Simulation summary

H2Cd2O3, neutral H vacancy in a sheet, 28-atom cell, from the pure elements
functional: BLYP
remark: doubtful: it includes the strain energy of another functional's geometry
defect formation enthalpy ΔHf: 2.4 eV

Y3GaSi3 in Imm2, neutral Si vacancy (7-fold site), 35-atom cell, from the pure elements
functional: DFT-r2SCAN
defect formation enthalpy ΔHf: 2.4 eV